DFT results

[HSE] triclinic Au2 Ca1 In2 in P-1: DOS within ~0.4 eV of EF = 0.243 states/eV per atom
[LDA] In1 S2 Sc1, (11-20)-oriented slab, thickness ≈ 7 Å, indices referred to the ordered cell, Te substituted for the outermost S: electron affinity (EA) = 4.2 eV
[MACE-MPA-0 (machine-learned potential)] tetragonal C1 Ni1 Pt1 Y2 in P4/mmm, V(Ni)^0 center, 30-atom supercell, elemental reference states: E_form = 3.0 eV
[r²SCAN+rVV10] Sn4GeSe5 in I4, Sb substituting for Ge, 1 in 4: calculated max. energy gap near EF = 0.239 eV, calculated occupied-unoccupied gap = 0.000 eV